regular Sn-Al bond with added 2 F near the interface of amorphous Al2O3 on SnO(001), 0.7 Å from interface 1 on the SnO side by HSE06+D3(BJ) (remark: one site in one model; not checked against measurements) => binding energy (positive if bound) relative to 2 separate atoms of interstitial F 5.5 Å into the SnO (Fermi level at the VBM of SnO) 2.06 eV, binding energy (positive if bound) relative to 2 separate atoms of interstitial F 5.5 Å into the SnO (Fermi level at mid-gap of SnO) 2.31 eV, binding energy (positive if bound) relative to 2 separate atoms of interstitial F 5.5 Å into the SnO (Fermi level at the CBM of SnO) 2.28 eV